First-principles data

Hf₄S₆SeTe [P3m1] | r2SCAN+rVV10 | ρ_calc: 6.526 g cm⁻³ | average nearest-neighbor distance: 2.576 Å | unit cell dimension a: 3.675 Å | lattice parameter c: 24.21 Å | average of the 6 shortest interatomic distances from the Hf site: 2.597 Å
K₂InAsI₆ [R3] | DFT-HSE06 | ρ_calc: 3.903 g cm⁻³ | average nearest-neighbor distance: 3.058 Å | unit cell dimension a: 8.414 Å | lattice parameter c: 21.43 Å | average of the 6 shortest interatomic distances from the As site: 2.878 Å
GeBr₂ [P6₃mc] | r2SCAN+rVV10 | ρ_calc: 4.425 g cm⁻³ | average nearest-neighbor distance: 2.812 Å | unit cell dimension a: 3.988 Å | lattice parameter c: 12.67 Å | average of the 3 shortest interatomic distances from the Br site: 2.812 Å
α-WB | DFT-r2SCAN | ρ_calc: 15.63 g cm⁻³ | average nearest-neighbor distance: 2.102 Å | unit cell dimension a: 3.129 Å | lattice parameter c: 16.89 Å | average of the 7 shortest interatomic distances from the W site: 2.348 Å; vs lab value: density 15.5 g/cm³ (tetragonal), a = 3.115, c = 16.93 Å (α, MoB type)
SrAu₂GeS₂Se₂ [P2₁2₁2], P21212 ordered phase, 54% dissimilar pairs | DFT-HSE06 | ρ_calc: 6.021 g cm⁻³ | average nearest-neighbor distance: 2.401 Å | unit cell dimension a: 7.589 Å | b lattice parameter: 8.654 Å | lattice parameter c: 6.519 Å
Ca₄AuO₅ [I4/m] | DFT-r2SCAN | ρ_calc: 5.301 g cm⁻³ | average nearest-neighbor distance: 2.359 Å | unit cell dimension a: 7.601 Å | lattice parameter c: 4.742 Å | average of the 6 shortest interatomic distances from the Au site: 2.449 Å
Hf₂ZrPd₄Ge₂Si₂ [Immm] | DFT-r2SCAN | ρ_calc: 9.936 g cm⁻³ | average nearest-neighbor distance: 2.576 Å | unit cell dimension a: 3.981 Å | b lattice parameter: 6.823 Å | lattice parameter c: 13.23 Å | average of the 10 shortest interatomic distances from the Pd site: 2.714 Å
As₂S₅ [C2/m] | rev-vdW-DF2 | ρ_calc: 3.182 g cm⁻³ | average nearest-neighbor distance: 2.325 Å | unit cell dimension a: 12.63 Å | b lattice parameter: 3.375 Å | lattice parameter c: 7.956 Å | lattice parameter β (conventional cell): 107.3 deg